N12 run on CaNi2Zn3 in P6/mmm, No. 191, iron incorporated on the nickel sublattice, substituted fraction x = 1/12 (remark: doubtful) finished: near-Fermi-level density of states (DOS, window half-width ≈ 0.4 eV) = 0.497 states/eV per atom
GGA-PBEsol run on Mg2VO4 in Fd-3m, Li substituting for V, 12.5% Li finished: near-Fermi-level density of states (DOS, window half-width ≈ 0.4 eV) = 0.314 states/eV per atom, degree of spin polarisation around EF = 80.34 %, M_tot per cell = 4 μB, maximum spin magnetic moment on a single atom = 0.651 μB
GGA-PBEsol run on N2OSnTi4 in Amm2, No. 38 finished: near-Fermi-level density of states (DOS, window half-width ≈ 0.4 eV) = 0.514 states/eV per atom
LDA run on Co2NiPt3 in P-3, No. 147 finished: near-Fermi-level density of states (DOS, window half-width ≈ 0.4 eV) = 1.244 states/eV per atom, degree of spin polarisation around EF = -46.72 %, maximum spin magnetic moment on a single atom = 1.794 μB
r²SCAN+SOC run on La4PtS2Se in P2/m, No. 10, iodine incorporated on the selenium sublattice, substituted fraction x = 1/4 finished: near-Fermi-level density of states (DOS, window half-width ≈ 0.4 eV) = 0.637 states/eV per atom
r²SCAN run on FeIr6Ru in P4/mmm, No. 123, nickel incorporated on the ruthenium sublattice, substituted fraction x = 1/4 finished: near-Fermi-level density of states (DOS, window half-width ≈ 0.4 eV) = 0.895 states/eV per atom, degree of spin polarisation around EF = -2.80 %, M_tot per cell = 1.83 μB, maximum spin magnetic moment on a single atom = 3.316 μB
HISS run on La8Sn5Te in I-4, No. 82, neutral tin-site vacancy (site 2 of 2), cell size N_atoms = 28 finished: near-Fermi-level density of states (DOS, window half-width ≈ 0.4 eV) = 0.780 states/eV per atom
r²SCAN+SOC run on LaMgRhSi2 in I-4m2, No. 119, aluminum incorporated on the silicon sublattice, substituted fraction x = 1/10 finished: near-Fermi-level density of states (DOS, window half-width ≈ 0.4 eV) = 0.525 states/eV per atom